{"compound": "W2Na2O7", "space_group": "Ima2, orthorhombic", "method": "r2SCAN", "bulk modulus [GPa]": 99}
{"compound": "chalcopyrite SnCdP2", "space_group": "I-42d, tetragonal", "method": "r2SCAN", "density [g/cm³]": 4.77, "energy above competing phases [meV/atom]": -26, "cohesive energy [eV/atom]": 2.95, "lab value": "density 4.86 g/cm³ (chalcopyrite, from lattice constants)"}
{"compound": "Zr2Co2SnTe", "space_group": "Pmc21", "method": "r2SCAN+rVV10", "remark": "without scattering by electrons or spins; metallic, and in good metals electrons carry most of the heat; the lattice part leaves out scattering by electrons, so may be too high", "lattice thermal conductivity along a at 300 K by the Boltzmann equation in r2SCAN [W/(m K)]": 4.24, "lattice thermal conductivity along b at 300 K by the Boltzmann equation in r2SCAN [W/(m K)]": 3.99, "lattice thermal conductivity along c at 300 K by the Boltzmann equation in r2SCAN [W/(m K)]": 4.28, "mean lattice thermal conductivity with one isotope of each element at 300 K by the Boltzmann equation in r2SCAN [W/(m K)]": 4.21, "lattice thermal conductivity in its best direction at 300 K by the Boltzmann equation in r2SCAN [W/(m K)]": 4.28}
{"compound": "IrFeSb5Te(010) surface", "space_group": "C2/m, monoclinic", "system": "without spin polarization", "method": "r2SCAN", "surface energy [J/m2]": 0.86}
{"compound": "Mg6CBi2(211) surface", "space_group": "Fm-3m, cubic", "method": "r2SCAN", "surface energy [J/m2]": 0.75}
{"compound": "Hf2O2F6", "space_group": "Cmmm, orthorhombic", "method": "r2SCAN+rVV10", "formation energy [eV/atom]": -3.41}
{"compound": "FeNaCs2F6(111) surface", "space_group": "Fm-3m, cubic", "method": "r2SCAN", "surface energy [J/m2]": 0.39}
{"compound": "BeZnSe2", "space_group": "P-4m2, tetragonal", "system": "temperature: 300", "method": "r2SCAN", "lattice thermal conductivity in its best direction at 300 K by the Boltzmann equation in r2SCAN [W/(m K)]": 24.49, "mean lattice thermal conductivity with one isotope of each element at 300 K by the Boltzmann equation in r2SCAN [W/(m K)]": 24.74, "share of the heat-carrying phonons' scattering that is by four-phonon collisions at 300 K by the Boltzmann equation in r2SCAN [%]": 8.9, "free path beyond which half of the heat is carried at 300 K by the Boltzmann equation in r2SCAN [nm]": 111.1, "lattice thermal conductivity along a at 300 K by the Boltzmann equation in r2SCAN [W/(m K)]": 24.49, "lattice thermal conductivity along b at 300 K by the Boltzmann equation in r2SCAN [W/(m K)]": 24.49}
{"compound": "Ga4O3(AsO4)2", "space_group": "P1", "method": "r2SCAN+D4", "density [g/cm³]": 4.23}
{"compound": "2H-AlCuO2", "system": "temperature: 600, bands: hse06, doping: 21", "method": "r2SCAN's bands fitted to HSE06's (with spin-orbit coupling)", "band gap of the bands used, in HSE06 with spin-orbit coupling, negative for an overlap [eV]": 3.49}
{"compound": "rock salt SrTe", "space_group": "Fm-3m, cubic", "method": "r2SCAN", "density [g/cm³]": 4.74, "energy above competing phases [meV/atom]": -337, "cohesive energy [eV/atom]": 4.07, "lab value": "density 4.83 g/cm³ (rock-salt), cohesive energy 165 kcal/mol"}
{"compound": "GeTe2S8O18F6", "space_group": "P-1, triclinic", "method": "HSE06+D3", "volume [Å³/atom]": 16.2}
{"compound": "WSnO4", "space_group": "P2_1/c, monoclinic", "method": "r2SCAN", "formation energy [eV/atom]": -1.98, "lab value": "WSnO4 (phase not stated): formation enthalpy -1163 kJ/mol, or -2.009 eV/atom (298 K)"}
{"compound": "Mn6AlSi", "space_group": "P4/mmm", "method": "r2SCAN", "volume [Å³/atom]": 12.7}
{"compound": "CaB6O4N4", "space_group": "C2/c, monoclinic", "method": "HSE06", "computed band gap [eV]": 6.07}
{"compound": "ZnGa2GeP4", "space_group": "I-42m", "system": "(211) surface", "method": "r2SCAN", "surface energy [J/m2]": 0.98}